Simulation summary

| formula | space group | functional | remark | harmonic mean of the directional hole effective masses [m₀] |
|---|---|---|---|---|
| Sc2NbVO8 | Amm2, orthorhombic | GAM | doubtful | 5.587 |
| GaB5N6 | P-62m | HSE06 | doubtful | 0.927 |